vdW-DF-cx predicts that In3Te4 (space group #166) has a density of states within about 0.2 eV of the Fermi level of 0.242 states/eV per atom.